DFT (r2SCAN) run on CaZrMn4Si4 (P4/mmm, No. 123) finished: plasma energy = 2.86 eV, RMS Fermi velocity = 3.68 ×10⁵ m/s, ρ0λ product = 22.8 ×10⁻¹⁶ Ω m², lowest Drude plasma frequency = 2.78 eV, ħω_p (max) = 3.01 eV, ρ × λ (best axis) = 22.7 ×10⁻¹⁶ Ω m²
r2SCAN+rVV10 run on SrPd2Bi2 (C2/m) finished: plasma energy = 4.41 eV, RMS Fermi velocity = 6.94 ×10⁵ m/s, ρ0λ product = 17.9 ×10⁻¹⁶ Ω m², lowest Drude plasma frequency = 4.21 eV, ħω_p (max) = 4.68 eV, ρ × λ (best axis) = 16.6 ×10⁻¹⁶ Ω m²
DFT (r2SCAN) run on LaFeGe (P4/nmm, No. 129) finished: plasma energy = 1.81 eV, RMS Fermi velocity = 2.06 ×10⁵ m/s, ρ0λ product = 35.1 ×10⁻¹⁶ Ω m², lowest Drude plasma frequency = 1.62 eV, ħω_p (max) = 2.14 eV, ρ × λ (best axis) = 26.9 ×10⁻¹⁶ Ω m²
DFT (r2SCAN) run on Cr2CoC (Pnma, No. 62) finished: plasma energy = 1.23 eV, RMS Fermi velocity = 1.32 ×10⁵ m/s, ρ0λ product = 46.6 ×10⁻¹⁶ Ω m², lowest Drude plasma frequency = 0.99 eV, ħω_p (max) = 1.38 eV, ρ × λ (best axis) = 37.0 ×10⁻¹⁶ Ω m²
DFT (r2SCAN) run on Sr2Au6ZnSi (R-3m, No. 166) finished: plasma energy = 4.66 eV, RMS Fermi velocity = 7.25 ×10⁵ m/s, ρ0λ product = 17.0 ×10⁻¹⁶ Ω m², lowest Drude plasma frequency = 3.83 eV, ħω_p (max) = 5.02 eV, ρ × λ (best axis) = 15.2 ×10⁻¹⁶ Ω m²
DFT (r2SCAN) run on Ba2Pd6GaB (R-3m, No. 166) finished: plasma energy = 3.14 eV, RMS Fermi velocity = 4.15 ×10⁵ m/s, ρ0λ product = 22.5 ×10⁻¹⁶ Ω m², lowest Drude plasma frequency = 2.74 eV, ħω_p (max) = 3.32 eV, ρ × λ (best axis) = 20.9 ×10⁻¹⁶ Ω m²
DFT (r2SCAN) run on Mg5Ag6Zn (Immm, No. 71) finished: plasma energy = 7.47 eV, RMS Fermi velocity = 12.0 ×10⁵ m/s, ρ0λ product = 10.9 ×10⁻¹⁶ Ω m², lowest Drude plasma frequency = 7.02 eV, ħω_p (max) = 7.74 eV, ρ × λ (best axis) = 10.2 ×10⁻¹⁶ Ω m²
DFT (r2SCAN) run on Hf6C (P-31m, No. 162) finished: plasma energy = 2.30 eV, RMS Fermi velocity = 2.78 ×10⁵ m/s, ρ0λ product = 27.6 ×10⁻¹⁶ Ω m², lowest Drude plasma frequency = 2.04 eV, ħω_p (max) = 2.74 eV, ρ × λ (best axis) = 21.3 ×10⁻¹⁶ Ω m²
DFT (r2SCAN) run on HfCoNiPt (Pmmm, No. 47) finished: plasma energy = 3.21 eV, RMS Fermi velocity = 4.32 ×10⁵ m/s, ρ0λ product = 26.2 ×10⁻¹⁶ Ω m², lowest Drude plasma frequency = 2.94 eV, ħω_p (max) = 3.53 eV, ρ × λ (best axis) = 21.8 ×10⁻¹⁶ Ω m²
DFT (r2SCAN) run on KH2C10O8S4 (P-1, No. 2) finished: plasma energy = 1.00 eV, RMS Fermi velocity = 2.34 ×10⁵ m/s, ρ0λ product = 114 ×10⁻¹⁶ Ω m², lowest Drude plasma frequency = 0.02 eV, ħω_p (max) = 1.73 eV, ρ × λ (best axis) = 38.3 ×10⁻¹⁶ Ω m²
DFT (r2SCAN) run on Ca2Ag2Au3 (C2/m, No. 12) finished: plasma energy = 4.91 eV, RMS Fermi velocity = 8.31 ×10⁵ m/s, ρ0λ product = 18.0 ×10⁻¹⁶ Ω m², lowest Drude plasma frequency = 4.09 eV, ħω_p (max) = 5.47 eV, ρ × λ (best axis) = 15.3 ×10⁻¹⁶ Ω m²
DFT (r2SCAN) run on Ca2Pd4Sn3 (Cmce, No. 64) finished: plasma energy = 4.03 eV, RMS Fermi velocity = 5.68 ×10⁵ m/s, ρ0λ product = 18.3 ×10⁻¹⁶ Ω m², lowest Drude plasma frequency = 3.74 eV, ħω_p (max) = 4.32 eV, ρ × λ (best axis) = 16.5 ×10⁻¹⁶ Ω m²
DFT (r2SCAN) run on ScMg2Cu (I4/mmm, No. 139) finished: plasma energy = 4.71 eV, RMS Fermi velocity = 4.82 ×10⁵ m/s, ρ0λ product = 11.3 ×10⁻¹⁶ Ω m², lowest Drude plasma frequency = 4.65 eV, ħω_p (max) = 4.75 eV, ρ × λ (best axis) = 11.2 ×10⁻¹⁶ Ω m²
DFT (r2SCAN) run on Sc4Ru2ZnGa (R-3m, No. 166) finished: plasma energy = 4.30 eV, RMS Fermi velocity = 4.70 ×10⁵ m/s, ρ0λ product = 13.2 ×10⁻¹⁶ Ω m², lowest Drude plasma frequency = 4.29 eV, ħω_p (max) = 4.32 eV, ρ × λ (best axis) = 13.2 ×10⁻¹⁶ Ω m²
DFT (r2SCAN) run on BaAu10In2 (Fmmm) finished: plasma energy = 4.43 eV, RMS Fermi velocity = 7.98 ×10⁵ m/s, ρ0λ product = 21.0 ×10⁻¹⁶ Ω m², lowest Drude plasma frequency = 3.74 eV, ħω_p (max) = 4.84 eV, ρ × λ (best axis) = 17.4 ×10⁻¹⁶ Ω m²
DFT (r2SCAN) run on Y4AgS2 (Cmcm, No. 63) finished: plasma energy = 2.15 eV, RMS Fermi velocity = 3.02 ×10⁵ m/s, ρ0λ product = 35.3 ×10⁻¹⁶ Ω m², lowest Drude plasma frequency = 1.61 eV, ħω_p (max) = 2.92 eV, ρ × λ (best axis) = 22.2 ×10⁻¹⁶ Ω m²